Simulation summary

CdScPS in #160 was studied in PET-OMAD-S (machine-learned potential) (remark: without LO-TO splitting), where its ω_max(Γ) equals 341 1/cm. Within MACE-MPA-0 (machine-learned potential), Sc4CuO7 in C2/m (remark: without LO-TO splitting) is found to have an ω_max(Γ) of 653 1/cm. BaSnBi2 in #63 was studied in MACE-MPA-0 (machine-learned potential) (remark: without LO-TO splitting), where its ω_max(Γ) equals 99 1/cm. Within PET-MAD-S 1.6 (machine-learned potential), TiAu4 in #62 (remark: without LO-TO splitting) is found to have an ω_max(Γ) of 202 1/cm.